Calculated properties

According to PBEsol on r²SCAN geometries, 1/6[11$\bar{2}$](111) slip in Pt (space group Fm$\bar{3}$m) (in-plane biaxial strain of +2% (positive = tensile)) (remark: not checked against measurements) has a γ$_{usf}$ with in-plane atomic positions held fixed and relaxation along the plane normal of 412 mJ/m² and a generalised stacking fault energy at complete slip, with relaxation restricted to the normal direction of 383 mJ/m².

At the LAK on r²SCAN geometries level, an O atom (bonded to 1 In, 1 Ga and 1 Zn; to 1 In, 1 Ga and 2 Zn without the defect; 3.19 Å from the defect) at an O vacancy holding one H (charge -1; as H on metal; the missing O was bonded to 1 Ga and 2 Zn; nearest metals Ga at 1.7 Å, Zn at 1.9 Å, Zn at 2.1 Å, Ga at 3.2 Å and Ga at 3.6 Å) in InGaZnO$_{4}$ (amorphous) (remark: such values missed their lab check; a learned potential made the glass; it may ionize in a larger cell; metals trap two of the electrons, and in HSE06 such forms are almost never as stable as charge +1) shows a NQCC C_Q for ¹⁷O of 5.14 MHz.

According to DD-r²SCAN, a germanium–hydrogen defect pair ($\mathrm{Ge_{Ga}}$–$\mathrm{H_{i}}$) in wurtzite GaN (spin-polarized, total moment 1 μB at charge state +1 and 0 μB at charge state 0, not the lowest-energy structure but a metastable one at charge state +1) (remark: one charge is never the lowest (negative U); the pair isn't bound at some charges; such barriers missed their lab check, and real ones can be far lower) has an E$_{b}$,n (classical, CC diagram, q = +1 before capture) of 0.17 eV, a Marcus activation energy for electron capture by the defect in charge state +1 of 0.20 eV, an E$_{b}$,p (classical, CC diagram, q = 0 before capture) of 0.10 eV and a non-radiative hole-capture barrier by Marcus theory, starting from charge state 0 of 0.02 eV.

According to r²SCAN+rVV10, a surface O atom (bonded to 2 Al, and to Si of the adsorbate; 0.2 Å above the adsorbate-free surface's top heavy atom) beside intact adsorbed trisilylamine on bare α-Al2O3(0001) (coverage 0.73 per nm²) (remark: at best metastable, as a reacted form is lower) has a shortest O–Al bond length of 1.85 Å, a d$_{max}$(O–Al) of 1.95 Å and a surface–adsorbate O–Si bond length of 1.71 Å.

According to HSE06 on r²SCAN geometries, a Zn atom (bonded to 4 O at 1.90 to 2.07 Å) in amorphous In-Ga-Zn-O (In:Ga:Zn = 1:3:2) (defect-free, melt-quenched sample 4) (remark: such values missed their lab check; a learned potential made the glass) has a ⁶⁷Zn C_Q of 19.0 MHz.

At the HSE06-D3(BJ)//r²SCAN+rVV10 with a CCSD(T) cluster correction level, the etch step (*NH)(*O)2SiF + H2O(g) → (*NH)(*O)SiF(OH) + *OH (H2O breaking the Si-O back bond; NH in place of one of the site's O neighbours) on α-cristobalite SiO2(101) with 4.9 single silanols per nm² (1.63 nm² cell) (remark: not checked against measurements) shows an energy change on adsorption of the intact reactant (negative if bound) of -0.64 eV and a reaction energy from separated reactants to product of 0.08 eV.

According to r²SCAN+rVV10, single Li atom on Se-deficient freestanding monolayer 1H-WSe$_{2}$, two neighbouring Se atoms removed from the top surface (adsorbed state reached from the upper face, periodic substrate layer of 79 atoms) has an absolute HOMO level on the vacuum scale, atom side of -4.54 eV and an energy of the lowest unoccupied state referenced to the atom-side vacuum level of -3.99 eV.

At the HSE06-D3(BJ)//r²SCAN+rVV10 level, the reaction Si-H* + B2H6 → Si-B2H5* + H2 on H-passivated Si(110) with a single H bonded to every outermost Si atom (lateral cell area: 1.25 nm²) (remark: r2SCAN+rVV10 missed its lab check on barriers; a lower path may exist) shows an energy barrier with respect to the adsorbed state of 1.70 eV and a transition-state energy relative to the separated reactants of 1.47 eV.

According to HSE, a nickel atom occupying a silicon lattice site (NiSi) in zincblende Ge$_{0.5}$Si$_{0.5}$ (remark: less sure for a partly filled d or f shell; a charge may not be stable; this method missed its lab check) has a (−/2−) thermodynamic transition level above the valence band edge of 0.93 eV and a (−/2−) thermodynamic transition level below the conduction band edge of 0.16 eV.

According to RPBE//rev-vdW-DF2, the reaction Al(C2H5)2(Cp)* → Al(C2H5)2* + (Cp)* on Al/Ni-terminated NiAl(110) (remark: no saddle was found on the path) has an energy of the highest point on the proposed path relative to the gas-phase reactant of 0.60 eV.

At the r²SCAN+rVV10 level, the reaction Si-N + H2O → Si-OH + H-N of one molecule with one Si-N bond in hydrogenated amorphous silicon carbonitride (a-SiCN:H, 39 at.% H, Si$_{36}$N$_{22}$C$_{28}$H$_{54}$ cell) (at the bond site of the lowest-energy saddle point identified) (remark: barely checked against measurements; the glass is a bond-switching model; probably about 0.2 eV too low, to judge by coupled cluster on molecules) shows an activation energy relative to the molecule's lowest-energy state next to the bond of 0.79 eV.

According to a collision-limit estimate on PBE0-D3(BJ), the gas-phase reaction ZnMe(OEt) → ZnMe + OEt (remark: not checked against measurements) has a log10 of an upper bound on the high-pressure rate constant in s⁻¹ at 200 °C of -19.6, a log10 of an upper bound on the high-pressure rate constant in s⁻¹ at 300 °C of -13.0 and a log10 of an upper bound on the high-pressure rate constant in s⁻¹ at 400 °C of -8.3.

At the PBE0-D3(BJ) level, the gas-phase reaction CH3CH2NHCH3 → CH3NH2 + C2H4 (remark: the same calculation in ωB97M-V missed its lab check on main-group barriers) shows an enthalpy of activation at 298 K for a single step of 268.3 kJ mol⁻¹ and a S(TS) − S(reactants) at 298 K and 1 bar, single step of -3 J/(mol K).

At the r²SCAN level, interstitial B at the coincidence interface of NiAl(110) with Ta-terminated WC-type TaN(0001) (solute coverage 1 atom per 1.51 nm², 13:20 coincidence cell, 16.1° rotation, TaN strained 1.5% and -0.6%) (remark: not checked against measurements; an idealized interface, with no sites tried inside the TaN) shows a ground-state-site segregation energy from an interstitial site in bulk NiAl (negative if energetically favourable) of -3.33 eV.

At the DD-r²SCAN level, a gallium–vacancy defect pair (GaAl–VN) in wurtzite AlN (space group P6$_{3}$mc) (lowest formation energy configuration for each q) (remark: not checked against measurements) shows a relaxation volume for q = +1, E$_{F}$ at the VBM of 0.7 Å^3, a defect relaxation volume in charge state +1 at E$_{F}$ = E$_{CBM}$ of 7.7 Å^3, a biaxial strain coefficient of the formation energy ((001) plane, tensile strain positive) in charge state +1, Fermi energy at the valence-band maximum of 102 meV/%, a strain sensitivity of the defect formation energy under [100] uniaxial tensile stress, signed minimum over orientations (q = +1, Fermi level at VBM) of 23 meV/% and a maximum strain derivative of the defect formation energy over orientations, uniaxial tension along [100], charge state +1, Fermi level at the VBM of 43 meV/%.

According to HSE06 (relaxed in HSE06), N_O in amorphous In-Ga oxide (In:Ga = 1:5) (on a fourfold-coordinated O site with Ga (1.91, 2.06, 2.07 Å) and In (2.33 Å) neighbors in the pristine host) (remark: a learned potential made the glass; not checked against measurements, and a related check on crystals missed; the RPA puts such levels lower in energy; one site in one model) has a (+/−) thermodynamic transition level below the conduction band edge of 1.67 eV.

At the optB88-vdW//rev-vdW-DF2 level, SiH2F adsorbed on Si/Ti-terminated C54-TiSi2(131) (axes a < b < c) (remark: the same calculation in rev-vdW-DF2 missed its lab check) shows a formation energy relative to HF(g), SiH$_{4}$(g) and H$_{2}$(g) of -2.62 eV.

At the r²SCAN+rVV10 level, the band of the wag of CH2 bonded to C and S (mixed with the rock of CH3 bonded to C; one mode per cell) at the reacting site after the step EtSH → SEt* + H* (EtSH dissociates at a bond to H) on clean (110) surface of molybdenum (lateral cell size 1.1 nm²) (remark: such values missed their lab check in r2SCAN+rVV10; the product may have lower forms) shows a harmonic wavenumber of 1238 cm⁻¹ and a ν̃_harm with H replaced by ²H of 986 cm⁻¹.

At the TASK level, an N vacancy near the interface of a SiO$_{2}$ layer on the polar faces of GaN (depth 1.3 Å in GaN, interface 1 = Ga-polar (0001) GaN meeting SiO$_{2}$, 4 Ga nearest neighbours) (remark: one site in one model; a metastable level in HSE06; the defect moves or rebonds away from this site; includes a wider rearrangement of the stack; not converged with the cell's size; the same calculation in HSE06 missed its lab check) shows an E$_{t}$ − E$_{v}$ (+3/+2), GaN of 1.44 eV and an E$_{t}$ − E$_{v}$ (+2/+1), GaN of 1.22 eV.

According to r²SCAN, an O atom (bonded to 3 Ga; 2.33 Å from the defect) at interstitial H (charge +1; as a hydroxyl; nearest metals Ga at 2.5 Å, In at 2.7 Å, Ga at 2.8 Å, In at 3.1 Å and Ga at 3.2 Å) in amorphous In-Ga-Zn-O (In:Ga:Zn = 1:4:1) (remark: such values missed their lab check; a learned potential made the glass) has a NQCC C_Q for ¹⁷O of 4.83 MHz and an asymmetry parameter η of the electric field gradient tensor of 0.65.

According to detailed balance with unit sticking on optB88-vdW//rev-vdW-DF2, SiH$_{2}$(CH$_{3}$)$_{2}$ on Cu(111) (remark: the same calculation in rev-vdW-DF2 missed its lab check on binding energies) has a common logarithm of the desorption rate coefficient k$_{des}$ in s⁻¹ at 200 °C of 11.5, a common logarithm of the desorption rate coefficient k$_{des}$ in s⁻¹ at 300 °C of 12.2 and a common logarithm of the desorption rate coefficient k$_{des}$ in s⁻¹ at 400 °C of 12.7.

At the r²SCAN with semicore states level, a Zn atom (bonded to 4 O at 1.92 to 2.08 Å) (the higher in coupling of 2 such) in amorphous In-Ga-Zn oxide (In:Ga:Zn = 5:1:6) (defect-free, quenched sample 3) (remark: such values missed their lab check; a learned potential made the glass) shows a ⁶⁷Zn C_Q of 23.8 MHz.

According to rev-vdW-DF2//r²SCAN+rVV10, the reaction Si(nPr)(OMe)3 → Si(nPr)(OMe)2* + OMe* (Si(nPr)(OMe)3 = trimethoxy(propyl)silane) on clean TiN(100) surface (lateral cell area: 1.16 nm²) (remark: not checked against measurements) has an energy of the adsorbed products relative to the separated reactants of -1.61 eV.

According to r²SCAN on r²SCAN+rVV10 geometries, the reaction Si-O + NH3 → Si-NH2 + H-O of one molecule with one Si-O bond in amorphous phase of Al$_{2}$SiO$_{5}$ (one site chosen for a low-lying TS, bond length 1.61 Å, attacked Si neighbors: 4 O, leaving O neighbors: 1 Si + 1 Al, Si–O–Al angle: 122°) (remark: barely checked against measurements; a learned potential made the glass; other bonds change too; probably about 0.2 eV too low, to judge by coupled cluster on molecules; the search is unsure in glasses with a metal; the attacked bond doesn't fully break) has a transition state energy E$_{TS}$ (referenced to the free gas and pristine glass) of 0.81 eV.